DFT results

PBEsol on r²SCAN geometries predicts that dissolved Mn in VN (P-6m2) (rich limits set by the pure elements or spontaneous vacancies, ignoring other compounds) (remark: the same calculation in r2SCAN missed its lab check) has an equilibrium activation energy for diffusion by the V vacancy mechanism, relative to its most stable site (V-rich limit) of 7.34 eV and an equilibrium activation energy Q for diffusion via V vacancies in the N-rich limit, measured from its lowest-energy site of 4.58 eV.